{"formula": "AgNO3", "sg": "R-3c", "case": "on the lattice of NaNO3", "xc": "GGA-PBE", "remark": "without LO-TO splitting", "top zone-centre optical mode [cm-1]": 1264}
{"formula": "ZrGe2SiSe8", "sg": "Imm2", "case": "at 4 GPa", "xc": "DFT-LDA", "V/N [A^3/atom]": 21.7}